Calculated properties

We ran r2SCAN+rVV10 on Cs2HfO3 (Cmce) and found that its average surface energy of the equilibrium crystal shape is 0.38 J m-2, its surface area fraction of the dominant form on the equilibrium crystal shape is 50 %, its equilibrium crystal shape (ECS) flatness is 1.38, its crystal elongation from the Wulff construction is 2.24, its sphericity Ψ of the equilibrium particle shape is 0.75 and its formation energy ΔEf for a 5 nm crystallite is -2.572 eV per atom. When the cesium nickel silicide CsNi₂Si₂ (I4/mmm) (face: (0 0 1)) is calculated with r2SCAN (remark: with most of the surface rearranged), the average surface energy of the equilibrium crystal shape is 0.50 J m-2, the equilibrium crystal shape (ECS) flatness is 2.07, the crystal elongation from the Wulff construction is 1, the sphericity Ψ of the equilibrium particle shape is 0.86, the formation energy ΔEf for a 5 nm crystallite is -0.056 eV per atom and the relative area of the {001} form in the equilibrium morphology is 28 %.